Computed values

Compound; Space group; Case; Method; Remark; Result
indium phosphide; F-43m; in hydrostatic tension; HSE06 on r2SCAN geometries; not checked against measurements; estimated theoretical hydrostatic tensile strength σ_th (stress at the r2SCAN peak strain) 10.7 GPa
TiN; Fm-3m; in hydrostatic tension; DFT-PBEsol; "not checked against measurements; in r2SCAN an instability sets in before the peak"; "theoretical strength in hydrostatic tension at the first true-stress peak 51.0 GPa; nominal mean linear strain at the stress peak 16 %"
hafnium oxide; P21/c; baddeleyite structure, axes a < b < c, β = 100°, in hydrostatic tension; HSE06 on r2SCAN geometries; "not checked against measurements; the functionals may not fail in the same way"; estimated theoretical hydrostatic tensile strength σ_th (stress at the r2SCAN peak strain) 13.8 GPa
tungsten disilicide; I4/mmm; C11b structure, in hydrostatic tension; DFT-PBEsol; "not checked against measurements; in r2SCAN an instability sets in before the peak"; "theoretical strength in hydrostatic tension at the first true-stress peak 35.7 GPa; nominal mean linear strain at the stress peak 12 %"
Al; Fm-3m; in hydrostatic tension; DFT-PBEsol; not checked against measurements; "theoretical strength in hydrostatic tension at the first true-stress peak 12.6 GPa; nominal mean linear strain at the stress peak 14 %"
silicon carbide; P63mc; 4H polytype, in hydrostatic tension; HSE06 on r2SCAN geometries; not checked against measurements; estimated theoretical hydrostatic tensile strength σ_th (stress at the r2SCAN peak strain) 41.8 GPa
Ta; Im-3m; in hydrostatic tension; RPBE; "not checked against measurements; in r2SCAN an instability sets in before the peak"; "theoretical strength in hydrostatic tension at the first true-stress peak 34.4 GPa; nominal mean linear strain at the stress peak 16 %"
germanium; Fd-3m; in hydrostatic tension; DFT-PBEsol; not checked against measurements; "theoretical strength in hydrostatic tension at the first true-stress peak 10.4 GPa; nominal mean linear strain at the stress peak 16 %"
alumina; R-3c; corundum-type structure, in hydrostatic tension; HSE06 on r2SCAN geometries; "not checked against measurements; in r2SCAN an instability sets in before the peak"; estimated theoretical hydrostatic tensile strength σ_th (stress at the r2SCAN peak strain) 42.6 GPa